Computed values

the reaction Ru(chd)(CO)3* → Ru(cyclo[CH2CHCHCHCHCH])(CO)3* + H* on Ru(0001) precovered with 5.0 O per nm² (1.59 nm² cell, chd: 1,3-cyclohexadiene) was studied in optB88-vdW//rev-vdW-DF2 (remark: the same calculation in rev-vdW-DF2 missed its lab check on clean surfaces' barriers; the barrier may be too high, as the path starts above the reactants' lowest state), where its forward barrier E_a,fwd, referenced to the adsorbed reactant equals 1.07 eV and its E_TS relative to the gas-phase reactant equals -1.65 eV.